Calculated properties

With r2SCAN, we obtain for CaPr2Y2Zn3 in P4/mmm, no. 123 (remark: 4f moments left out; the magnetic order is undecided) a maximum on-site magnetic moment of 0.24 μB, a magnetisation μ0M of 0.03 T and a magnitude of the spin polarisation P at the Fermi energy of 11 %.